Q: What does PBE0-D3(BJ) on r2SCAN+rVV10 geometries give for one CO molecule in hydrogenated amorphous silicon carbonitride (a-SiCN:H, 21 at.% H, Si46N32C26H28 cell) (guest in the most stable position of one cell, its centre 2.35 Å from the nearest atom of the empty glass, nearest guest–host pair C–H at 2.28 Å) (remark: not checked against measurements; the glass is a bond-switching model; for the intact gas, which may also react with the glass)?
A: The incorporation energy E_inc (free-gas reference, negative means bound) is -0.26 eV.